First-principles data

| Formula | Symmetry | Functional | Result |
|---|---|---|---|
| Ba2Ca2P2Se | #139 | r2SCAN+rVV10 | barium 5p occupation number per atom 6.0; DOS-weighted average of E − E_VBM over occupied Ba 5p states -13.76 eV; phosphorus 3p occupation number per atom 4.9; DOS-weighted average of E − E_VBM over occupied P 3p states -1.00 eV; selenium 4p occupation number per atom 5.4; DOS-weighted average of E − E_VBM over occupied Se 4p states -3.63 eV |
| Al2Ca3Cu4 | #12 | r2SCAN | shortest Cu–Al bond length 2.46 Å; shortest Ca–Cu bond length 2.88 Å |
| CrO6P2 | #15 | HSE06 | largest sphere-integrated Cr moment magnitude 3.18 Bohr magnetons |
| C2NiSm | #38 | r2SCAN | C44 132 GPa; C55 95.5 GPa; C66 83.3 GPa |
| Cu9MgSb2 | #166 | r2SCAN | Cu 3d partial density of states at the Fermi level per eV per Cu atom 0.075; Sb 5s partial density of states at the Fermi level per eV per Sb atom 0.022; Sb 5p partial density of states at the Fermi level per eV per Sb atom 0.42 |
| Ca8Pd5Pt | #82 | r2SCAN | Ca 3d partial density of states at the Fermi level per eV per Ca atom 0.25; Pd 4d partial density of states at the Fermi level per eV per Pd atom 0.051; Pt 5d partial density of states at the Fermi level per eV per Pt atom 0.070 |
| ErSnGe | Cmcm | r2SCAN | λ_dip (reflectance) 470 nm; dip reflectance 49 % |
| Lu2OsPd | #123 | r2SCAN | theoretical energy gap 0.0 eV |
| Ac2PuRb3S6 | #12 | r2SCAN+rVV10 | mean atomic volume 31 Å^3/atom |
| F6KTl2Tm | #14 | r2SCAN | enthalpy of formation -3.2 eV atom⁻¹ |
| CsLiZnCl4 | P21/m | r2SCAN+rVV10 | energy separation ΔE to the next valence band 0.45 eV |
| BaBr5Pd | #15 | r2SCAN+rVV10 | density of states at the Fermi level 0.053 per eV per atom |